{"compound": "orthorhombic ordered Ga0.25Al0.75N", "space_group": "#31", "system": "temp. 300 K", "method": "DFT (r2SCAN)", "3rd-order/2nd-order force ratio in percent for thermal displacements with classical statistics": 12, "4ph percentage of the scattering rate of heat-carrying modes": 2, "coherence contribution to lattice thermal conductivity in percent": 0.00}
{"compound": "orthorhombic GeSeS", "space_group": "#25", "system": "temp. 300 K", "method": "r2SCAN+rVV10", "3rd-order/2nd-order force ratio in percent for thermal displacements with classical statistics": 16, "4ph percentage of the scattering rate of heat-carrying modes": 10, "coherence contribution to lattice thermal conductivity in percent": 0.00}
{"compound": "trigonal YCrTeO6", "space_group": "#163", "system": "temp. 600 K", "method": "r2SCAN+U", "3rd-order/2nd-order force ratio in percent for thermal displacements with classical statistics": 19, "4ph percentage of the scattering rate of heat-carrying modes": 6, "coherence contribution to lattice thermal conductivity in percent": 7}
{"compound": "trigonal Ba3HfZr2O9", "space_group": "#164", "system": "temp. 300 K", "method": "DFT (r2SCAN)", "3rd-order/2nd-order force ratio in percent for thermal displacements with classical statistics": 14, "4ph percentage of the scattering rate of heat-carrying modes": 18, "coherence contribution to lattice thermal conductivity in percent": 15}